Calculated properties

Q: What does PW6B95-D3(BJ)//ωB97X-D3(BJ) give for the reactant complex of the gas-phase abstraction Ru(PhEt)(chd) + OH → Ru(cyclo[C(CHCH3)CHCHCHCHCH])(chd) + H2O (doublet; PhEt: ethylbenzene, chd: 1,3-cyclohexadiene) (remark: not checked against measurements)?
A: The enthalpy relative to the separated reactants at 298 K is -136.6 kJ mol⁻¹.

Q: What does r2SCAN+rVV10 give for Si(nPr)Cl3 adsorbed on hydroxylated anatase TiO2(001), with 4.7 terminal OH per nm² (coverage 0.78 per nm², intact) (remark: the real surface's reconstruction is left out)?
A: The surface distortion energy is 2.25 eV, the ΔE_def of the adsorbate is 2.94 eV, the adsorbate-surface interaction energy E_int at the adsorbed geometry is -6.01 eV and the nonlocal correlation contribution to the adsorption energy (dispersion) is -0.66 eV.

Task: estimate the B2GP-PLYP-D3(BJ)//ωB97X-D3(BJ) result for the SiBrI₂ + F channel of gas-phase SiFBrI₂ dissociation (remark: not checked against measurements).
Answer: BDE(0 K) 6.13 eV

Task: estimate the RPBE result for interstitial N at the coincidence interface of Al3Sc(111) with Ru(0001) (one solute atom per 0.87 nm², matched at 3:13 surface cells, rotated by 16.1°, Ru strained by 2.7% and 2.7%) (remark: the same calculation in r2SCAN missed its lab check; an idealized interface, with no sites tried inside the Ru; the conductor would break within itself first).
Answer: ΔW_sep per solute atom (Rice-Wang), solute on the Al₃Sc fracture surface, negative for embrittlement 0.00 eV

Task: estimate the HISS result for a Ge vacancy near the interface of pseudomorphic Si0.5Ge0.5 on Si(001) (7.8 Å into the Si0.5Ge0.5 from interface 1, at a site bonded to 2 Ge + 2 Si) (remark: one site in one model; a nearby site is lower; a lower state of another sort isn't counted; the same calculation in HSE06 missed its lab check).
Answer: U_eff (q = -1) 0.22 eV

Q: What does PW6B95-D3(BJ)//ωB97X-D3(BJ) give for the gas-phase ligand exchange IrF6 + SiCl4 → IrClF5 + SiCl3F (remark: not checked against measurements; strong spin-orbit coupling is left out)?
A: The transition-state enthalpy at 298 K (relative to the separated reactants, quartet path, step 2 of 2) is 80.2 kJ/mol.

Q: What does DFT (r2SCAN) give for Ru (P6₃/mmc, No. 194) (in compression along [2-1-10], other stresses relaxed)?
A: The length of the most stretched Ru–Ru bond at 0% compressive strain is 2.641 Å, the length of the most stretched Ru–Ru bond at 0.8% compressive strain is 2.640 Å, the length of the most stretched Ru–Ru bond at 2% compressive strain is 2.639 Å, the length of the most stretched Ru–Ru bond at 4% compressive strain is 2.636 Å, the length of the most stretched Ru–Ru bond at 6% compressive strain is 2.636 Å and the length of the most stretched Ru–Ru bond at 8% compressive strain is 2.639 Å.

Task: estimate the r2SCAN+rVV10 result for SiMe3Cl adsorbed on Si(111), with one Cl on each top Si atom (coverage 0.87 per nm², intact).
Answer: net Bader charge of the adsorbate 0.01 e and change in vacuum level on adsorption -0.23 eV

Task: estimate the RPBE on rescaled r2SCAN geometries result for a free-standing 1.27 nm diameter [100] nanowire of Al (Fm-3m) (32 atoms per repeat) (remark: not checked against measurements).
Answer: energy ΔE above the bulk crystalline phase (T = 0 K) 0.314 eV atom⁻¹ and surface excess energy based on nominal area at 0 K 0.97 J m-2

Task: estimate the rev-vdW-DF2 result for interstitial F in the Cu(111) subsurface (2.0 F atoms/nm², most stable site 2.15 to 4.3 Å deep).
Answer: F local vibrational mode (LVM) frequency, lowest of three, host frozen 304 1/cm, vibrational wavenumber of F in the frozen host (intermediate mode of three) 312 1/cm and frozen-host frequency of the hardest of the three vibrational modes of the fluorine atom 419 1/cm

Task: estimate the DD-RSH-CAM result for a Zn atom occupying a W lattice site in 2H-WSe₂ (P6₃/mmc, No. 194).
Answer: lower end of the stable charge-state range -2 e

Q: What does RPBE ΔSCF on r2SCAN+rVV10 geometries give for a Si atom (bonded to 4 Cl, and to N of the surface) of intact adsorbed SiCl4 on clean TiN(100) surface (coverage 0.86 per nm²) (remark: its lab check passed, but had no case like this; at best metastable, as a reacted form is lower)?
A: The Si 2p3/2 binding energy (referenced to the Fermi level, calibrated to one measured line) is 101.84 eV.

Q: What does RPBE on r2SCAN geometries give for Mn in an interstitial position in NiSi (Pnma, No. 62) (remark: not checked against measurements; it pushes an atom of Ni off its site)?
A: The dissolution energy of Mn, referenced to bulk Mn is 1.03 eV.

Task: estimate the RPBE result for substitutional Cl on the Si site at the CoSi₂(111)/3C-SiC(111) coincidence interface (both sides Si-terminated) (one solute atom per 1.10 nm², matched at 9:13 surface cells, rotated by 13.9°, SiC strained by 1.5% and 1.5%) (remark: the same calculation in r2SCAN missed its lab check; an idealized interface, with no sites tried inside the SiC; includes a transfer of charge that parted faces wouldn't have).
Answer: ΔW_sep per solute atom (Rice-Wang), solute on the SiC fracture surface, negative for embrittlement -3.22 eV

Q: What does DD-PBE0 give for an O vacancy in amorphous In-Ga oxide (In:Ga = 1:2) (180-atom sample no. 1, Fermi level at the conduction band minimum, against ½O2) (remark: a learned potential made the glass; not checked against measurements; a lower path may be missing)?
A: The ΔEf(min) + ΔEm(long-range) for charge state +2 is 4.44 eV.

Task: estimate the r2SCAN+rVV10 result for vacancy-compensated antipolar Pbca-Hf₀.₅Zr₀.₅O₂ (6.25 cation% La, 3.12 cation% Si, 1.56% of O sites vacant) (stress-free, one quasi-random Zr15Hf14La2SiO63 cell) (remark: not checked against measurements).
Answer: min(apc, bpc, cpc) 5.040 Å, intermediate pseudo-cubic cell parameter 5.111 Å and long-axis lattice parameter of the pseudocubic cell 5.246 Å

Q: What does HSE06 on r2SCAN geometries give for tantalum-doped SnO₂ (space group P42/mnm) with 6.25% of the tin substituted (1.7×10²¹ dopant atoms/cm³) (periodic array of neutral dopants, at the undoped r2SCAN lattice, no spin-orbit coupling) (remark: not checked against measurements; the Fermi level is uncertain)?
A: The Fermi level relative to the conduction band minimum is 1.532 eV.

Task: estimate the LAK on r2SCAN geometries result for an O atom (bonded to 2 Ga and 1 Zn; 3.54 Å from the defect) at an O vacancy (charge 0; the missing O was bonded to 1 In and 3 Zn; nearest metals Zn at 1.6 Å, Zn at 1.8 Å, In at 1.9 Å, Zn at 2.5 Å and Ga at 3.3 Å) in glassy InGaZnO₄ (remark: such values missed their lab check; a learned potential made the glass).
Answer: ¹⁷O NMR quadrupolar coupling parameter C_Q 4.55 MHz

Task: estimate the PBE0-D3(BJ)//ωB97X-D3(BJ) result for the gas-phase dissociative ionization e⁻ + InMe2(OSiMe3) → InMe2⁺ + OSiMe3 + 2 e⁻ (remark: not checked against measurements).
Answer: thermochemical reaction threshold ΔE(0 K) 9.84 eV

Q: What does RPBE//rev-vdW-DF2 give for the reaction Ir(acac)* + O* → Ir* + CH3C(O)2CHC(CH3)O* on Ir(111) (acac: acetylacetonate) (remark: the saddle is only one stage's, and another may be higher; DFT didn't follow the whole path)?
A: The E_act vs. separately adsorbed reactants is 1.60 eV.

Task: estimate the r2SCAN+rVV10 result for a free-standing (100) slab of polar orthorhombic (Pca21) ZrO₂ with 6 cation layers (polar axis c, at +1.5% biaxial strain, bare) (remark: not checked against measurements; it may have no barrier to the lower form; only metastable).
Answer: in-plane surface stress τ in the direction of the 5.14 Å cell vector (positive in tension) 1.01 N/m, transverse surface stress (90° to the 5.14 Å cell axis, tensile > 0) 1.04 N/m and shear surface stress along the 5.14 Å cell edge (absolute value) 5.65 N/m

Q: What does ωB97M-V//ωB97X-D3(BJ) give for gaseous SeCl(NCO) (name: chloro(isocyanato)selenium) (remark: not checked against measurements)?
A: The vertical ionisation energy (VIE) is 9.17 eV, the adiabatic ionization energy is 8.99 eV, the vertical electron affinity is 0.65 eV, the electron affinity (adiabatic) is 2.29 eV and the VDE (anion) is 3.88 eV.

Q: What does optB86b-vdW give for an antiparallel-stacked HfSe₂ bilayer (interlayer sliding, AbC AcB → AbC BaC) (under a vertical pressure of 2 GPa, sites lettered from the bottom, anions in capitals) (remark: not checked against measurements; sensitive to the choice of valence shells)?
A: The energy barrier for interlayer sliding is 25.10 meV per unit cell, the sliding energy barrier per unit area is 2.085 meV/Å^2 and the maximum interlayer shear stress is 486 MPa.

Task: estimate the r2SCAN with HSE06 band edges result for Mo in an interstitial position in hafnon (HfSiO₄) (remark: a lower state may be missing).
Answer: maximum stable charge state 6 e and lower end of the stable charge-state range -4 e

Task: estimate the rev-vdW-DF2//r2SCAN+rVV10 result for NH₃ on hydroxylated α-cristobalite SiO₂(101) with 4.9 Q3 silanols per nm² (coverage 0.61 per nm², intact) (remark: the same calculation in r2SCAN+rVV10 missed its lab check).
Answer: adsorption energy (negative if bound) -0.70 eV

Task: estimate the r2SCAN + T-matrix and Boltzmann transport result for Ni in an interstitial position in diamond-cubic Ge (neutral, 1e20 defects/cm³) (remark: this method missed its lab check; rough, as an atom is too loosely held to be harmonic).
Answer: κL (300 K, massless defect, IFC perturbation only) 46.1 W/m-K

Q: What does DFT (r2SCAN) give for near-interface oxygen vacancy in a-HfO₂/a-InGaZn₄O₇ (0.2 Å into the amorphous HfO2 from interface 1, at a site bonded to 2 Hf + 1 Zn, Fermi level at the VBM of amorphous InGaZn4O7, against O2 molecules) (remark: one site in one model; not checked against measurements)?
A: The formation energy for a defect charge of 0 is 5.96 eV.

Task: estimate the DFT (PBEsol) result for a Ni atom occupying a Cu lattice site in CuAl (C2/m, No. 12) (the 4i Cu site whose nearest neighbor is Al at 2.38 Å, cell with β = 125°) (remark: not checked against measurements).
Answer: relative formation energy of Ni (most stable site = 0) under extreme Cu-rich conditions, at which a native defect forms at no energy cost 0.00 eV, relative formation energy of Ni (most stable site = 0) under extreme Al-rich conditions, at which a native defect forms at no energy cost 0.00 eV and formation energy relative to the most stable Ni site, at the midpoint of the chemical potential range 0.00 eV

Q: What does DFT (PBEsol) give for Si in an interstitial position in zincblende InAs (F-43m, No. 216) (charge +2) (remark: the host's gap nearly or wholly closes in this functional)?
A: The spring constant along the Si–As axis for each of the 4 nearest As atoms is 1.9 eV/Å² and the spring constant along the Si–In axis for each of the 6 nearest In atoms is 1.7 eV/Å².

Task: estimate the DFT (r2SCAN) result for a Zn atom (bonded to 5 O at 1.89 to 2.49 Å) in amorphous indium gallium zinc oxide with an atomic ratio of In:Ga:Zn = 5:1:6 (defect-free, quenched sample 3) (remark: such values missed their lab check; a learned potential made the glass).
Answer: ⁶⁷Zn quadrupolar coupling constant C_Q 32.6 MHz and electric field gradient asymmetry parameter 0.42

Task: estimate the r2SCAN on HSE06 geometries result for interstitial H next to interstitial O in bixbyite In2O3 (Ia-3) (charge 0, spin 1/2, about C1 symmetry, nucleus: O with 4 In at 2.16 to 2.22 Å, 2.52 Å from the atom with the most spin) (remark: this charge is never the stable one).
Answer: nuclear quadrupole coupling constant of ¹⁷O -1.19 MHz and atomic spin population (Voronoi partitioning) 0.112 electrons

Task: estimate the rev-vdW-DF2 result for a layer of CO adsorbed on the (001) face of beta-Mo₂N terminated by both molybdenum and nitrogen (1.08 nm² cell) (remark: the surface itself rearranges; a forced packing, past saturation).
Answer: work function of the adsorbate-covered surface at 16.7 per nm² 5.92 eV and layer-averaged Bader charge of the adsorbates at a surface density of 16.7 nm⁻² -0.59 e